[DFT (r2SCAN)] ordered PdIn0.5Ga0.5 (110) (space group P4/mmm), film thickness 10.9 Å: average nearest-neighbour interatomic distance = 2.632 Å, film thickness measured between the outermost atomic centers = 9.161 Å, min. internuclear distance = 2.533 Å
[DFT (r2SCAN)] Ir2PdSn4 (10-11) (space group R-3m), film thickness 10.8 Å: average nearest-neighbour interatomic distance = 2.678 Å, film thickness measured between the outermost atomic centers = 9.104 Å, min. internuclear distance = 2.617 Å
[DFT (PBEsol)] W6Fe7 (space group R-3m), (10-11) surface, 12.0 Å film: average nearest-neighbour interatomic distance = 2.442 Å, film thickness measured between the outermost atomic centers = 11.48 Å, min. internuclear distance = 2.293 Å
[DFT (PBEsol)] Mn2Co4Ga2C (101) (space group I4/mmm), film thickness 16.8 Å: average nearest-neighbour interatomic distance = 2.023 Å, film thickness measured between the outermost atomic centers = 15.18 Å, min. internuclear distance = 1.861 Å